DFT results

We ran r²SCAN on the (211) face of cubic Mg4P6N12Te (I-43m, No. 217) (remark: may be polar) and found that its surface energy is 2.05 J/m2. We ran r²SCAN on the (0001) surface of Ti3O (R-3c) and found that its surface energy is 2.36 J/m2. We ran r²SCAN on the (102) face of tetragonal Bi4WO8Te (P-42m, No. 111) and found that its surface energy is 0.21 J/m2. When the (201) face of tetragonal CdZn2As2 (P4_2/nmc, No. 137) is calculated with r2SCAN+rVV10 (remark: perhaps lowered by a distortion), the surface energy is 0.58 J/m2. When the (100) face of tetragonal Ba2Pd (P4_2/mnm, No. 136) is calculated with r²SCAN, the surface energy is 0.53 J/m2. We ran r2SCAN+U on the (10-1) surface of TiNb4V3O10 (C2/c) and found that its surface energy is 1.84 J/m2. We ran r²SCAN on the (100) face of monoclinic Ba2Sr(BO3)2 (C2/c, No. 15) and found that its surface energy is 0.61 J/m2. We ran r²SCAN on the (0001) face of hexagonal NaPd3Tl5 (P6/mmm, No. 191) and found that its surface energy is 0.25 J/m2. We ran r²SCAN on the (011) surface of Mo5Ir3 (Amm2) and found that its surface energy is 2.58 J/m2. When the (001) surface of CuCo2O4 (I41/amd) is calculated with r²SCAN (remark: may be polar), the surface energy is 1.48 J/m2. We ran r²SCAN on the (111) face of tetragonal FeNi2Pt (P4/mmm, No. 123) and found that its surface energy is 2.04 J/m2. When the (211) surface of MgHg2 (I4/mmm) is calculated with r²SCAN, the surface energy is 0.51 J/m2. When the (210) surface of sulvanite-type Cu3TaSe4 (P-43m) is calculated with r2SCAN+rVV10, the surface energy is 0.79 J/m2. We ran r²SCAN on the (010) face of orthorhombic Ca2GeO4 (calcium orthogermanate) (Pnma, No. 62) and found that its surface energy is 1.13 J/m2. When the (001) face of orthorhombic PbZnO2 (Pbca, No. 61) is calculated with r²SCAN, the surface energy is 0.51 J/m2. We ran r2SCAN+rVV10 on the (113) face of orthorhombic Cu2CdSiTe2Se2 (Fmm2, No. 42) and found that its surface energy is 0.52 J/m2.